Relaxed structures from a DFT study of Te on Si's site at the triple Shockley stacking fault (5,3) on (0001) in SiC (P63mc); 4H polytype

They can include metastable forms, forms that only their symmetry keeps from distorting, and reference structures, such as a clean host or a free molecule. Many lattices were held, and may come from another functional. Learned potentials proposed many of the starting structures, and made any amorphous part.

A periodic cell with the fault and a point defect at one site (144 C, 143 Si and 1 Te atoms), relaxed in r2SCAN:
288
Lattice="9.2277 -5.3276 0 0 10.6552 0 -1.538 -0.8879 30.1988" pbc="T T T"
Si 4.614 -2.664 0.007
Si 7.69 -2.664 0.007
Si 0.001 0 0.007
Si 3.076 0 0.007
Si 6.152 0 0.007
Si 1.539 2.664 0.007
Si 4.614 2.664 0.007
Si 7.69 2.664 0.007
Si 0.001 5.328 0.007
Si 3.076 5.328 0.007
Si 6.152 5.328 0.007
Si 1.538 7.992 0.007
C 4.615 -2.664 1.898
C 7.691 -2.664 1.899
C 0 0 1.899
C 3.077 0 1.899
C 6.153 0 1.898
C 1.538 2.664 1.899
C 4.614 2.664 1.899
C 7.69 2.664 1.898
C 0.001 5.328 1.898
C 3.076 5.328 1.898
C 6.152 5.328 1.898
C 1.538 7.992 1.899
Si 6.152 -3.552 2.522
Si 1.538 -0.887 2.524
Si 4.615 -0.888 2.522
Si 7.691 -0.887 2.522
Si 0.001 1.776 2.524
Si 3.076 1.776 2.524
Si 6.152 1.776 2.522
Si 1.538 4.441 2.522
Si 4.614 4.44 2.522
Si 7.69 4.44 2.522
Si 0 7.104 2.522
Si 3.077 7.104 2.522
C 6.152 -3.553 4.407
C 1.538 -0.888 4.409
C 4.615 -0.889 4.407
C 7.691 -0.888 4.407
C 0 1.775 4.409
C 3.075 1.775 4.41
C 6.151 1.774 4.407
C 1.538 4.441 4.407
C 4.612 4.44 4.407
C 7.688 4.439 4.407
C -0.001 7.104 4.407
C 3.077 7.104 4.407
Si 7.689 -4.441 5.039
Si 3.076 -1.776 5.039
Si 6.154 -1.778 5.037
Si 1.537 0.887 5.044
Si 4.613 0.887 5.039
Si 7.689 0.888 5.04
Si 6.149 3.55 5.037
Si 0 3.552 5.039
Si 3.074 3.552 5.039
Si 1.538 6.218 5.037
Si 4.613 6.215 5.04
Si -0.001 8.88 5.039
C 7.689 -4.444 6.93
C 3.077 -1.775 6.93
C 6.156 -1.78 6.926
C 1.537 0.887 6.94
C 4.613 0.884 6.931
C 7.689 0.887 6.933
C 6.145 3.548 6.926
C 0.001 3.553 6.93
C 3.072 3.553 6.931
C 1.537 6.221 6.926
C 4.613 6.215 6.933
C -0.004 8.88 6.93
Si 4.621 -0.893 7.549
Si 1.537 4.448 7.549
Si 7.681 4.434 7.549
Si 6.154 -3.554 7.557
Si 1.537 -0.894 7.558
Si 7.691 -0.891 7.556
Si -0.006 1.778 7.558
Si 3.08 1.778 7.558
Si 6.148 1.773 7.556
Si 4.61 4.437 7.556
Si -0.001 7.106 7.557
Si 3.074 7.106 7.556
C 6.153 -3.556 9.444
C 4.628 -0.898 9.429
C 7.693 -0.889 9.444
C 6.148 1.771 9.444
C 4.608 4.438 9.444
C 7.674 4.43 9.429
C 1.537 4.457 9.429
C -0.003 7.107 9.444
C 3.077 7.107 9.444
C 1.537 -0.902 9.45
C -0.013 1.782 9.45
C 3.087 1.782 9.45
Si -0.013 -0.008 10.045
Si 3.087 -0.008 10.046
Si 1.537 2.678 10.046
Si 4.619 -2.671 10.068
Si 7.684 -2.662 10.07
Si 6.16 -0.003 10.067
Si 4.618 2.666 10.071
Si 7.682 2.657 10.068
Si -0.004 5.336 10.068
Si 3.077 5.336 10.067
Si 6.142 5.324 10.068
Si 1.537 7.985 10.07
C -0.232 -0.134 11.95
C 4.64 -2.692 11.956
C 7.697 -2.669 11.97
C 3.308 -0.138 11.95
C 6.188 -0.011 11.956
C 7.662 2.638 11.957
C 4.604 2.657 11.97
C 1.535 2.933 11.95
C 6.116 5.316 11.957
C -0.011 5.364 11.956
C 3.084 5.364 11.956
C 1.537 8 11.97
Te 1.538 0.888 12.275
Si 7.607 -4.444 12.616
Si 3.12 -1.847 12.616
Si 6.152 -1.778 12.592
Si 4.696 0.882 12.615
Si 7.689 0.888 12.585
Si 6.149 3.55 12.592
Si -0.039 3.626 12.616
Si 3.113 3.625 12.615
Si 1.536 6.216 12.592
Si 4.614 6.215 12.585
Si -0.045 8.809 12.616
C 7.68 -4.439 14.489
C 3.08 -1.787 14.489
C 6.151 -1.776 14.481
C 1.538 0.888 14.508
C 4.624 0.889 14.488
C 7.689 0.887 14.481
C -0.007 3.56 14.489
C 3.082 3.56 14.488
C 6.152 3.552 14.481
C 1.538 6.214 14.481
C 4.614 6.215 14.481
C -0.004 8.869 14.489
Si 6.146 -3.548 15.116
Si 1.538 -0.908 15.108
Si 4.616 -0.89 15.107
Si 7.682 -0.886 15.117
Si -0.017 1.785 15.108
Si 3.092 1.785 15.108
Si 6.157 1.78 15.116
Si 1.538 4.441 15.107
Si 4.62 4.442 15.116
Si 7.688 4.438 15.107
Si 0.001 7.096 15.116
Si 3.074 7.095 15.117
C 6.15 -3.551 16.999
C 1.538 -0.89 16.992
C 4.614 -0.888 16.995
C 7.688 -0.887 17
C -0.001 1.776 16.992
C 3.078 1.776 16.993
C 6.155 1.777 16.999
C 1.538 4.439 16.995
C 4.617 4.441 17
C 7.69 4.439 16.995
C 0 7.101 17
C 3.076 7.1 17
Si 4.613 -2.664 17.63
Si 7.689 -2.663 17.627
Si 0.001 0 17.624
Si 3.076 0 17.624
Si 6.151 0.001 17.63
Si 1.538 2.663 17.624
Si 4.616 2.664 17.627
Si 7.691 2.664 17.63
Si 0 5.326 17.63
Si 3.076 5.326 17.63
Si 6.153 5.328 17.63
Si 1.538 7.989 17.627
C 4.614 -2.664 19.52
C 7.69 -2.664 19.519
C 0.001 0 19.516
C 3.076 0 19.516
C 6.152 0 19.52
C 1.538 2.663 19.516
C 4.615 2.664 19.519
C 7.691 2.664 19.52
C 0.001 5.327 19.521
C 3.076 5.327 19.521
C 6.153 5.328 19.52
C 1.538 7.991 19.519
Si 6.152 -3.552 20.144
Si 1.538 -0.888 20.143
Si 4.613 -0.888 20.144
Si 7.69 -0.888 20.144
Si 0.001 1.775 20.143
Si 3.076 1.775 20.143
Si 6.152 1.776 20.144
Si 1.538 4.438 20.144
Si 4.615 4.439 20.144
Si 7.691 4.44 20.144
Si 0.001 7.103 20.144
Si 3.076 7.103 20.144
C 6.152 -3.552 22.03
C 1.538 -0.888 22.029
C 4.613 -0.888 22.029
C 7.689 -0.889 22.03
C 0 1.775 22.029
C 3.076 1.775 22.029
C 6.152 1.776 22.03
C 1.538 4.439 22.03
C 4.614 4.439 22.03
C 7.69 4.44 22.029
C 0 7.103 22.03
C 3.076 7.103 22.03
Si 7.69 -4.44 22.656
Si 3.076 -1.776 22.656
Si 6.151 -1.776 22.656
Si 1.538 0.888 22.655
Si 4.614 0.888 22.656
Si 7.69 0.887 22.656
Si 0 3.551 22.656
Si 3.076 3.551 22.656
Si 6.152 3.551 22.656
Si 1.538 6.215 22.656
Si 4.614 6.215 22.656
Si 0 8.879 22.656
C 7.69 -4.44 24.541
C 3.076 -1.776 24.541
C 6.152 -1.776 24.541
C 1.538 0.888 24.541
C 4.614 0.888 24.541
C 7.69 0.888 24.541
C 0 3.551 24.541
C 3.076 3.551 24.541
C 6.152 3.552 24.541
C 1.538 6.215 24.541
C 4.614 6.215 24.541
C 0 8.879 24.541
Si 4.614 -2.664 25.173
Si 7.69 -2.664 25.173
Si 0 0 25.173
Si 3.076 0 25.173
Si 6.152 0 25.173
Si 1.538 2.664 25.173
Si 4.614 2.664 25.173
Si 7.69 2.664 25.173
Si 0 5.327 25.173
Si 3.076 5.327 25.173
Si 6.152 5.328 25.173
Si 1.538 7.991 25.173
C 4.614 -2.663 27.064
C 7.69 -2.664 27.064
C 0.001 0 27.064
C 3.076 0 27.064
C 6.152 0 27.064
C 1.539 2.664 27.064
C 4.615 2.664 27.064
C 7.691 2.664 27.064
C 0.001 5.328 27.064
C 3.077 5.328 27.064
C 6.153 5.328 27.064
C 1.539 7.992 27.064
Si 7.69 -4.439 27.689
Si 3.076 -1.776 27.689
Si 6.152 -1.776 27.689
Si 1.539 0.888 27.689
Si 4.614 0.888 27.689
Si 7.69 0.888 27.689
Si 0.001 3.552 27.689
Si 3.077 3.552 27.689
Si 6.153 3.552 27.689
Si 1.538 6.216 27.689
Si 4.614 6.216 27.689
Si 0.001 8.88 27.689
C 7.69 -4.439 29.574
C 3.076 -1.775 29.574
C 6.152 -1.776 29.574
C 1.539 0.888 29.574
C 4.614 0.888 29.574
C 7.69 0.888 29.574
C 0.001 3.552 29.574
C 3.076 3.552 29.574
C 6.152 3.552 29.574
C 1.538 6.216 29.574
C 4.615 6.216 29.574
C 0.001 8.88 29.574

A periodic cell with the fault and a point defect at one site (144 C, 143 Si and 1 Te atoms), relaxed in r2SCAN:
288
Lattice="9.2277 -5.3276 0 0 10.6552 0 -1.538 -0.8879 30.1988" pbc="T T T"
Si 4.616 -2.662 0.004
Si 7.692 -2.663 0.004
Si 0.002 0.001 0.005
Si 3.078 0.001 0.005
Si 6.154 0.001 0.004
Si 1.54 2.665 0.005
Si 4.616 2.665 0.005
Si 7.692 2.665 0.004
Si 0.003 5.329 0.004
Si 3.079 5.329 0.004
Si 6.154 5.328 0.004
Si 1.54 7.993 0.004
C 4.619 -2.661 1.895
C 7.695 -2.661 1.895
C 0.005 0.003 1.895
C 3.081 0.003 1.896
C 6.157 0.003 1.895
C 1.543 2.667 1.895
C 4.619 2.667 1.896
C 7.694 2.667 1.895
C 0.006 5.331 1.895
C 3.082 5.33 1.895
C 6.157 5.33 1.895
C 1.543 7.994 1.895
Si 6.157 -3.55 2.517
Si 1.543 -0.885 2.518
Si 4.62 -0.885 2.518
Si 7.696 -0.884 2.517
Si 0.005 1.779 2.518
Si 3.081 1.779 2.518
Si 6.157 1.779 2.519
Si 1.544 4.443 2.518
Si 4.62 4.443 2.519
Si 7.695 4.442 2.518
Si 0.005 7.107 2.517
Si 3.082 7.107 2.517
C 6.159 -3.55 4.4
C 1.545 -0.884 4.402
C 4.623 -0.884 4.403
C 7.698 -0.883 4.4
C 0.007 1.78 4.402
C 3.083 1.78 4.402
C 6.159 1.78 4.404
C 1.546 4.445 4.403
C 4.622 4.444 4.404
C 7.696 4.443 4.402
C 0.006 7.108 4.4
C 3.084 7.108 4.4
Si 7.696 -4.437 5.032
Si 3.084 -1.772 5.031
Si 6.163 -1.775 5.029
Si 1.545 0.892 5.031
Si 4.622 0.893 5.032
Si 7.698 0.892 5.034
Si 0.008 3.557 5.031
Si 3.084 3.556 5.032
Si 6.159 3.556 5.036
Si 1.545 6.225 5.028
Si 4.621 6.22 5.034
Si 0.006 8.883 5.032
C 7.697 -4.437 6.922
C 3.088 -1.769 6.922
C 6.17 -1.777 6.915
C 1.546 0.893 6.922
C 4.624 0.893 6.923
C 7.699 0.892 6.926
C 0.012 3.558 6.921
C 3.086 3.558 6.923
C 6.16 3.556 6.928
C 1.546 6.232 6.915
C 4.622 6.221 6.926
C 0.006 8.884 6.922
Si 6.162 -3.549 7.55
Si 1.543 -0.885 7.54
Si 4.638 -0.888 7.531
Si 7.701 -0.884 7.549
Si 0.005 1.779 7.54
Si 3.085 1.781 7.544
Si 1.55 4.46 7.531
Si 0.007 7.111 7.55
Si 3.085 7.111 7.549
Si 6.161 1.78 7.552
Si 4.622 4.446 7.552
Si 7.698 4.445 7.551
C 6.164 -3.551 9.438
C 1.545 -0.888 9.427
C 4.653 -0.894 9.405
C 7.705 -0.884 9.437
C 0.003 1.781 9.427
C 3.078 1.777 9.44
C 6.161 1.78 9.439
C 4.622 4.446 9.439
C 7.7 4.446 9.441
C 1.552 4.477 9.405
C 0.007 7.114 9.438
C 3.087 7.114 9.437
Si 3.109 -0.034 9.991
Si 1.525 2.709 9.991
Si 4.629 -2.662 10.065
Si 7.698 -2.657 10.067
Si 0.014 0.008 10.051
Si 6.17 0.005 10.064
Si 4.625 2.671 10.064
Si 7.696 2.671 10.071
Si 0.009 5.339 10.065
Si 3.089 5.341 10.064
Si 6.161 5.329 10.071
Si 1.548 7.995 10.067
C 3.245 -0.173 11.834
C 1.472 2.896 11.834
C 4.617 2.665 11.945
C 4.644 -2.691 11.958
C 7.685 -2.661 11.958
C -0.018 -0.011 11.952
C 6.175 0.001 11.958
C 7.691 2.675 11.961
C 3.089 5.347 11.958
C 6.162 5.323 11.961
C -0.008 5.367 11.958
C 1.539 7.985 11.958
Si 7.68 -4.428 12.6
Si 3.101 -1.858 12.578
Si 6.152 -1.777 12.592
Si 4.641 0.893 12.593
Si 7.692 0.907 12.591
Si -0.059 3.614 12.578
Si 3.094 3.572 12.593
Si 6.155 3.553 12.584
Si 1.538 6.216 12.592
Si 4.632 6.208 12.591
Si 0.006 8.864 12.6
Te 1.79 1.033 12.694
C 7.671 -4.445 14.486
C 3.063 -1.781 14.477
C 6.142 -1.782 14.48
C 4.607 0.869 14.485
C 7.68 0.883 14.48
C -0.011 3.543 14.477
C 6.139 3.544 14.479
C 3.057 3.555 14.485
C 1.528 6.21 14.48
C 4.605 6.209 14.48
C -0.014 8.865 14.487
C 1.46 0.843 14.743
Si 6.134 -3.555 15.109
Si 4.609 -0.897 15.115
Si 7.672 -0.889 15.112
Si 3.085 1.781 15.127
Si 6.143 1.766 15.114
Si 1.528 4.439 15.114
Si 4.601 4.437 15.114
Si 7.678 4.433 15.112
Si -0.012 7.089 15.109
Si 3.066 7.089 15.112
Si 1.509 -0.952 15.174
Si -0.07 1.783 15.174
C 6.14 -3.555 17
C 1.532 -0.916 17.04
C 4.602 -0.896 17.001
C 7.677 -0.892 16.999
C -0.027 1.785 17.04
C 3.074 1.774 17.018
C 6.142 1.773 17
C 1.526 4.433 17.001
C 4.607 4.432 17
C 7.682 4.435 16.999
C -0.009 7.095 17
C 3.066 7.094 16.999
Si 4.601 -2.671 17.633
Si -0.011 -0.007 17.64
Si 3.07 -0.008 17.642
Si 6.14 -0.003 17.629
Si 1.528 2.662 17.641
Si 4.609 2.661 17.641
Si 7.681 2.658 17.632
Si -0.012 5.319 17.633
Si 3.067 5.319 17.629
Si 6.142 5.323 17.632
Si 7.668 -2.66 17.651
Si 1.53 7.97 17.652
C 4.603 -2.67 19.526
C 7.673 -2.665 19.536
C -0.01 -0.006 19.53
C 3.068 -0.005 19.531
C 6.142 -0.004 19.523
C 1.53 2.659 19.531
C 4.608 2.66 19.531
C 7.683 2.658 19.525
C -0.011 5.321 19.525
C 3.068 5.321 19.523
C 6.144 5.324 19.525
C 1.529 7.977 19.537
Si 6.144 1.771 20.15
Si 1.529 4.435 20.15
Si 4.606 4.435 20.15
Si 6.14 -3.557 20.153
Si 1.529 -0.896 20.151
Si 4.606 -0.893 20.15
Si 7.678 -0.891 20.153
Si -0.011 1.772 20.151
Si 3.069 1.771 20.152
Si 7.681 4.434 20.15
Si -0.01 7.095 20.153
Si 3.068 7.094 20.153
C 6.143 -3.557 22.038
C 1.531 -0.893 22.036
C 4.608 -0.893 22.035
C 7.682 -0.891 22.037
C -0.007 1.772 22.036
C 3.069 1.772 22.037
C 6.145 1.771 22.036
C 1.531 4.436 22.035
C 4.607 4.436 22.035
C 7.682 4.435 22.035
C -0.008 7.098 22.038
C 3.07 7.098 22.037
Si 7.683 -4.444 22.661
Si 3.07 -1.781 22.66
Si 6.145 -1.78 22.661
Si 1.531 0.884 22.66
Si 4.608 0.884 22.66
Si 7.683 0.884 22.663
Si -0.007 3.548 22.66
Si 3.069 3.548 22.66
Si 6.145 3.547 22.66
Si 1.531 6.211 22.661
Si 4.607 6.211 22.663
Si -0.007 8.875 22.661
C 7.686 -4.443 24.546
C 3.073 -1.779 24.546
C 6.148 -1.779 24.546
C 1.534 0.885 24.545
C 4.61 0.885 24.546
C 7.685 0.885 24.547
C -0.004 3.55 24.546
C 3.072 3.549 24.546
C 6.148 3.549 24.545
C 1.534 6.213 24.546
C 4.61 6.212 24.547
C -0.004 8.877 24.546
Si 4.611 -2.667 25.176
Si 7.687 -2.666 25.175
Si -0.003 -0.002 25.175
Si 3.073 -0.002 25.175
Si 6.149 -0.003 25.176
Si 1.535 2.662 25.175
Si 4.61 2.661 25.175
Si 7.686 2.662 25.176
Si -0.003 5.326 25.176
Si 3.072 5.325 25.176
Si 6.149 5.325 25.176
Si 1.535 7.989 25.175
C 4.613 -2.665 27.066
C 7.689 -2.665 27.066
C -0.001 -0.001 27.066
C 3.075 -0.001 27.066
C 6.151 -0.001 27.066
C 1.537 2.663 27.066
C 4.613 2.663 27.066
C 7.689 2.663 27.066
C -0.001 5.327 27.066
C 3.075 5.327 27.066
C 6.151 5.326 27.066
C 1.537 7.991 27.066
Si 7.689 -4.441 27.689
Si 3.076 -1.777 27.689
Si 6.152 -1.777 27.689
Si 1.538 0.887 27.689
Si 4.614 0.887 27.689
Si 7.689 0.887 27.689
Si 0 3.551 27.689
Si 3.076 3.551 27.689
Si 6.151 3.551 27.689
Si 1.537 6.215 27.689
Si 4.613 6.215 27.689
Si -0.001 8.879 27.689
C 7.692 -4.439 29.573
C 3.078 -1.775 29.573
C 6.154 -1.775 29.574
C 1.54 0.889 29.574
C 4.616 0.889 29.573
C 7.692 0.889 29.574
C 0.002 3.553 29.573
C 3.078 3.553 29.573
C 6.154 3.553 29.573
C 1.54 6.217 29.573
C 4.616 6.216 29.574
C 0.002 8.88 29.573

A periodic cell with the fault and a point defect at one site (144 C, 143 Si and 1 Te atoms), relaxed in r2SCAN:
288
Lattice="9.2277 -5.3276 0 0 10.6552 0 -1.538 -0.8879 30.1988" pbc="T T T"
Si 4.615 -2.663 0.004
Si 7.691 -2.662 0.005
Si 0.001 0.001 0.005
Si 3.077 0.001 0.005
Si 6.152 0.001 0.005
Si 1.538 2.665 0.005
Si 4.614 2.665 0.005
Si 7.69 2.665 0.004
Si 0.001 5.329 0.004
Si 3.076 5.329 0.005
Si 6.152 5.329 0.004
Si 1.539 7.993 0.005
C 4.617 -2.661 1.896
C 7.693 -2.661 1.896
C 0.003 0.003 1.897
C 3.079 0.003 1.897
C 6.155 0.003 1.896
C 1.541 2.667 1.897
C 4.617 2.667 1.896
C 7.693 2.667 1.896
C 0.003 5.331 1.896
C 3.079 5.33 1.896
C 6.155 5.33 1.896
C 1.541 7.994 1.896
Si 6.155 -3.549 2.519
Si 1.541 -0.885 2.519
Si 4.618 -0.885 2.519
Si 7.693 -0.885 2.519
Si 0.003 1.779 2.519
Si 3.079 1.779 2.519
Si 6.156 1.779 2.519
Si 1.541 4.443 2.519
Si 4.617 4.443 2.519
Si 7.693 4.443 2.519
Si 0.003 7.107 2.519
Si 3.08 7.107 2.519
C 6.157 -3.548 4.404
C 1.543 -0.884 4.405
C 4.62 -0.884 4.405
C 7.696 -0.883 4.404
C 0.005 1.78 4.405
C 3.081 1.78 4.405
C 6.157 1.78 4.404
C 1.543 4.445 4.405
C 4.619 4.445 4.404
C 7.694 4.444 4.405
C 0.005 7.108 4.404
C 3.082 7.108 4.404
Si 7.695 -4.436 5.035
Si 3.082 -1.772 5.034
Si 6.159 -1.773 5.034
Si 1.544 0.892 5.034
Si 4.62 0.892 5.034
Si 7.695 0.892 5.036
Si 0.005 3.557 5.035
Si 3.082 3.557 5.034
Si 6.156 3.555 5.034
Si 1.543 6.222 5.034
Si 4.619 6.22 5.036
Si 0.005 8.883 5.035
C 7.696 -4.436 6.928
C 3.085 -1.77 6.927
C 6.164 -1.774 6.924
C 1.546 0.893 6.928
C 4.622 0.892 6.925
C 7.697 0.893 6.929
C 0.008 3.558 6.927
C 3.082 3.559 6.925
C 6.154 3.554 6.925
C 1.545 6.227 6.924
C 4.621 6.221 6.929
C 0.005 8.885 6.928
Si 1.545 -0.884 7.545
Si 4.629 -0.887 7.541
Si 0.006 1.782 7.546
Si 3.086 1.783 7.543
Si 7.69 4.441 7.545
Si 1.545 4.454 7.541
Si 6.159 -3.547 7.554
Si 7.698 -0.882 7.554
Si 6.159 1.78 7.554
Si 4.62 4.446 7.554
Si 0.006 7.11 7.554
Si 3.084 7.11 7.554
C 6.161 -3.549 9.441
C 1.545 -0.883 9.442
C 4.637 -0.891 9.425
C 7.701 -0.884 9.441
C 0.007 1.781 9.443
C 3.086 1.783 9.438
C 6.157 1.778 9.44
C 4.617 4.445 9.44
C 7.68 4.436 9.43
C 1.546 4.463 9.425
C 0.006 7.112 9.441
C 3.084 7.113 9.44
Si -0.017 -0.009 10.01
Si 3.106 -0.006 10.004
Si 1.547 2.695 10.004
Si 4.624 -2.663 10.066
Si 7.692 -2.656 10.069
Si 6.166 0.004 10.066
Si 4.626 2.672 10.068
Si 7.691 2.662 10.068
Si 0.004 5.339 10.066
Si 3.085 5.34 10.066
Si 6.15 5.332 10.068
Si 1.545 7.992 10.069
C -0.139 -0.079 11.914
C 3.22 -0.067 11.901
C 1.551 2.824 11.901
C 4.633 -2.669 11.955
C 7.697 -2.663 11.959
C 6.175 -0.005 11.956
C 4.619 2.668 11.957
C 7.678 2.653 11.957
C 0.004 5.349 11.955
C 6.135 5.325 11.957
C 3.083 5.352 11.956
C 1.542 7.999 11.959
Si 7.622 -4.423 12.604
Si 3.099 -1.835 12.599
Si 6.156 -1.773 12.594
Te 1.541 0.89 12.591
Si 4.685 0.908 12.599
Si 7.694 0.888 12.592
Si -0.041 3.603 12.599
Si 3.128 3.604 12.599
Si 6.155 3.555 12.593
Si 1.541 6.219 12.593
Si 4.615 6.22 12.592
Si -0.02 8.814 12.604
C 7.682 -4.442 14.483
C 3.074 -1.776 14.48
C 6.149 -1.776 14.479
C 4.612 0.886 14.479
C 7.687 0.886 14.478
C -0.002 3.552 14.48
C 3.073 3.553 14.479
C 6.149 3.551 14.478
C 1.535 6.215 14.479
C 4.61 6.216 14.478
C -0.007 8.875 14.483
C 1.528 0.883 14.644
Si 6.138 -3.549 15.112
Si 4.615 -0.891 15.111
Si 7.679 -0.884 15.111
Si 3.117 1.801 15.148
Si 6.155 1.777 15.11
Si 1.535 4.443 15.111
Si 4.616 4.444 15.11
Si 7.681 4.435 15.112
Si -0.006 7.092 15.112
Si 3.073 7.094 15.111
Si 1.531 -0.945 15.151
Si -0.054 1.801 15.151
C 6.141 -3.555 16.997
C 1.529 -0.901 17.017
C 4.605 -0.892 16.996
C 7.68 -0.892 16.997
C -0.016 1.776 17.017
C 3.072 1.774 17.014
C 6.144 1.773 16.996
C 1.529 4.435 16.996
C 4.606 4.435 16.996
C 7.681 4.435 16.997
C -0.008 7.097 16.997
C 3.067 7.098 16.997
Si 4.603 -2.668 17.628
Si 7.671 -2.663 17.638
Si -0.014 -0.007 17.635
Si 3.071 -0.008 17.634
Si 6.142 -0.003 17.627
Si 1.528 2.665 17.634
Si 4.613 2.664 17.636
Si 7.682 2.659 17.627
Si -0.01 5.322 17.627
Si 3.068 5.322 17.627
Si 6.143 5.324 17.627
Si 1.529 7.976 17.638
C 4.602 -2.67 19.52
C 7.675 -2.668 19.526
C -0.012 -0.006 19.523
C 3.065 -0.006 19.523
C 6.14 -0.005 19.52
C 1.526 2.658 19.523
C 4.605 2.659 19.524
C 7.679 2.658 19.52
C -0.012 5.321 19.52
C 3.065 5.321 19.52
C 6.141 5.323 19.52
C 1.527 7.982 19.526
Si 6.139 -3.557 20.147
Si 1.527 -0.895 20.147
Si 4.604 -0.894 20.146
Si 7.678 -0.892 20.147
Si -0.012 1.771 20.147
Si 3.066 1.771 20.146
Si 6.142 1.77 20.146
Si 1.527 4.435 20.146
Si 4.604 4.436 20.146
Si 7.678 4.434 20.145
Si -0.012 7.096 20.147
Si 3.066 7.096 20.147
C 6.143 -3.556 22.033
C 1.53 -0.892 22.032
C 4.606 -0.892 22.032
C 7.681 -0.891 22.032
C -0.009 1.772 22.032
C 3.068 1.772 22.032
C 6.143 1.771 22.032
C 1.529 4.436 22.031
C 4.605 4.436 22.032
C 7.681 4.435 22.031
C -0.009 7.099 22.032
C 3.068 7.099 22.032
Si 7.682 -4.444 22.657
Si 3.068 -1.78 22.657
Si 6.144 -1.78 22.657
Si 1.53 0.884 22.657
Si 4.606 0.884 22.657
Si 7.681 0.884 22.658
Si -0.008 3.548 22.657
Si 3.068 3.548 22.657
Si 6.144 3.548 22.657
Si 1.53 6.212 22.657
Si 4.606 6.211 22.658
Si -0.008 8.875 22.657
C 7.684 -4.442 24.543
C 3.07 -1.779 24.543
C 6.146 -1.778 24.543
C 1.532 0.885 24.543
C 4.608 0.885 24.543
C 7.684 0.886 24.543
C -0.006 3.549 24.543
C 3.07 3.549 24.543
C 6.146 3.549 24.543
C 1.532 6.213 24.543
C 4.608 6.213 24.544
C -0.006 8.877 24.543
Si 4.609 -2.666 25.173
Si 7.685 -2.666 25.173
Si -0.005 -0.002 25.173
Si 3.071 -0.002 25.173
Si 6.147 -0.002 25.173
Si 1.533 2.662 25.173
Si 4.609 2.662 25.173
Si 7.685 2.662 25.173
Si -0.005 5.326 25.173
Si 3.071 5.325 25.173
Si 6.147 5.325 25.173
Si 1.533 7.99 25.173
C 4.611 -2.664 27.065
C 7.688 -2.664 27.065
C -0.002 -0.001 27.065
C 3.073 -0.001 27.064
C 6.149 -0.001 27.065
C 1.536 2.663 27.064
C 4.611 2.663 27.064
C 7.687 2.663 27.065
C -0.002 5.327 27.064
C 3.073 5.327 27.065
C 6.149 5.327 27.064
C 1.536 7.991 27.065
Si 7.688 -4.44 27.688
Si 3.074 -1.776 27.688
Si 6.15 -1.776 27.688
Si 1.536 0.888 27.688
Si 4.612 0.888 27.688
Si 7.688 0.888 27.688
Si -0.002 3.551 27.688
Si 3.074 3.551 27.688
Si 6.15 3.551 27.688
Si 1.536 6.215 27.688
Si 4.612 6.215 27.688
Si -0.002 8.879 27.688
C 7.69 -4.439 29.573
C 3.076 -1.775 29.573
C 6.152 -1.775 29.573
C 1.538 0.889 29.573
C 4.614 0.889 29.573
C 7.69 0.889 29.573
C 0 3.553 29.573
C 3.076 3.553 29.573
C 6.152 3.553 29.573
C 1.538 6.217 29.573
C 4.614 6.217 29.573
C 0 8.881 29.573
